First-principles data

DFT (r2SCAN) run on NiSi2 (Fm-3m), cubic fluorite, shear plane (001), shear direction [110], all other σ_ij = 0 finished: G (small strain) = 102 GPa
r2SCAN+rVV10 run on SnS2 (P-3m1), 1T polytype, shear on the (0001) plane along [2-1-10], all other stress components relaxed (remark: the indices depend on the axes' setting, which may be turned 180° about c from the usual one) finished: G (small strain) = 9.7 GPa
DFT (r2SCAN) run on TiSi2 (P6222), C40, [01-10](0001) shear, all other σ_ij = 0 finished: G (small strain) = 101 GPa